Simulation summary

When CaBeH4 [I41/a] is calculated with r2SCAN, the magnetic moment is 0.00 μB/atom.
We ran r2SCAN on half-Heusler BiFeNb and found that its theoretical lowest direct bandgap is 1.52 eV.
When PbPt2Li4Si [P-4m2, #115] is calculated with r2SCAN, the volume is 14.7 Å³ per atom.
We ran r2SCAN on Cr6ScGe6 [P6/mmm, #191] (non-spin-polarized) and found that its ΔE_f is -0.07 eV/atom.
We ran r2SCAN+rVV10 on Hg2NaAsBr2 [I-42d, #122] and found that its theoretical lowest direct bandgap is 1.54 eV.
We ran PBE on β-MnS [F-43m] and found that its theoretical density is 3.52 g/cm³, its energy relative to competing phases is 23 meV atom⁻¹ and its crystal binding energy relative to isolated atoms is 4.11 eV/atom. Experimentally, MnS (F-43m) has a density of 3.265 g/cm³ (cubic, F-43m, theoretical (X-ray) density). Experimentally, MnS (Fm-3m) has a cohesive energy of 773.7 kJ/mol, or 4.009 eV per atom (enthalpy of atomisation at 298 K).
We ran HSE06 on Rb2HgF4 [R3m] and found that its theoretical energy gap is 4.15 eV.
When FeHfSi [Pnma, #62] is calculated with PBE, the theoretical density is 9.96 g/cm³, the energy relative to competing phases is -57 meV atom⁻¹, the crystal binding energy relative to isolated atoms is 6.05 eV/atom and the N(E_F) is 0.36 per eV per atom.